When La2O2Se (space group I4/mmm) is calculated with DFT (r2SCAN), the net magnetic moment μ is 0.00 μB/atom. When Cs5SnSbP2 (space group Pnma) is calculated with r²SCAN+rVV10, the net magnetic moment μ is 0.00 μB/atom. When RbAuO2 (space group Pmmm) is calculated with DFT (r2SCAN), the net magnetic moment μ is 0.00 μB/atom. We ran r²SCAN+rVV10 on LaBN2 (space group Cmc2_1) and found that its net magnetic moment μ is 0.00 μB/atom.